{"compound": "BP", "space_group": "P6_3/mmc, No. 194", "system": "+0.75% biaxial strain in the (0001) plane", "method": "rev-vdW-DF2", "average electron effective mass [m₀]": 0.53, "measured": "unstrained BP (zincblende, F-43m): electron mass = 0.67 m_e (300 K)"}
{"compound": "hexagonal diamond Si", "space_group": "P6_3/mmc, No. 194", "system": "+0.75% shear strain between [0001] and [1-100]", "method": "HSE06", "remark": "doubtful", "average electron effective mass [m₀]": 0.27, "measured": "unstrained Si (phase not stated): electron mass = 0.19 m_e (lowest value of the anisotropic mass)"}
{"compound": "Ga5PAs3Sb", "space_group": "Imm2, No. 44", "method": "GGA-PBEsol", "remark": "doubtful: the gap is so narrow that the bands may be inverted", "average electron effective mass [m₀]": 0.03}
{"compound": "Cs2InCrCl6", "space_group": "Fm-3m", "method": "r²SCAN", "remark": "not the ground state", "average electron effective mass [m₀]": 0.43}
{"compound": "Hg2Zn3S2Se3", "space_group": "Imm2", "method": "TASK", "average electron effective mass [m₀]": 0.15}
{"compound": "GaAlZn2Ag2Se6", "space_group": "P1, No. 1", "method": "r²SCAN", "average electron effective mass [m₀]": 0.13}
{"compound": "SnOsTaLi", "space_group": "F-43m, No. 216", "method": "LDA", "average electron effective mass [m₀]": 0.41}
{"compound": "CTe2", "space_group": "Pnma, No. 62", "method": "r²SCAN+D3(BJ)", "average electron effective mass [m₀]": 0.87}
{"compound": "Ca4As2HBr", "space_group": "R-3m, No. 166", "method": "r²SCAN", "average electron effective mass [m₀]": 0.62}
{"compound": "C6H12O6Re2S2", "space_group": "P-1", "system": "at 4 GPa", "method": "r²SCAN+rVV10", "remark": "doubtful", "average electron effective mass [m₀]": 2.35}
{"compound": "Zr4Pt4SnGeSi2", "space_group": "Pm", "system": "-2.4% uniaxial strain along [001]", "method": "HSE06", "remark": "doubtful", "average electron effective mass [m₀]": 0.97}
{"compound": "C4H5ClN2O4", "space_group": "P2_1/c, No. 14", "system": "at 6 GPa", "method": "r²SCAN+D3(BJ)", "average electron effective mass [m₀]": 2.12}
{"compound": "SnPb2S3", "space_group": "Amm2, No. 38", "system": "-1.5% uniaxial strain along [001], other dimensions held", "method": "r²SCAN+rVV10", "average electron effective mass [m₀]": 0.24}
{"compound": "C8H6Br2N2", "space_group": "Pca21", "method": "MS-PBEl", "average electron effective mass [m₀]": 1.77}
{"compound": "PoSe2", "space_group": "R-3m, No. 166", "method": "r²SCAN+rVV10", "average electron effective mass [m₀]": 0.11}
{"compound": "NbCaNO2", "space_group": "I4/mcm, No. 140", "method": "LDA", "average electron effective mass [m₀]": 0.30}
{"compound": "La2Zr2O7", "space_group": "Fd-3m", "system": "+2% biaxial strain in the (001) plane", "method": "HSE06", "average electron effective mass [m₀]": 0.80}
{"compound": "Mg2LaTaO6", "space_group": "R-3", "system": "+3% uniaxial strain along [11-20], other dimensions held", "method": "r²SCAN", "average electron effective mass [m₀]": 1.06}
{"compound": "Sn2SeTe", "system": "two-dimensional crystal, +2.4% biaxial strain in its plane", "method": "GGA-PBEsol", "average electron effective mass [m₀]": 0.12}
{"compound": "SnMnF6", "space_group": "P-1, No. 2", "method": "HSEsol", "average electron effective mass [m₀]": 0.59}
{"compound": "C10H18", "space_group": "P2_1/c, No. 14", "system": "at 0.5 GPa", "method": "rVV10", "remark": "doubtful", "average electron effective mass [m₀]": 1.85}
{"compound": "Hf2GeSiO8", "space_group": "I-4, No. 82", "system": "+1% biaxial strain in the (001) plane", "method": "GGA-PBEsol", "average electron effective mass [m₀]": 1.23}
{"compound": "GaBr2I", "space_group": "C2/m, No. 12", "method": "optB88-vdW", "average electron effective mass [m₀]": 0.62}
{"compound": "NbSc2LiO6", "space_group": "P2_1/c, No. 14", "method": "r²SCAN", "average electron effective mass [m₀]": 1.43}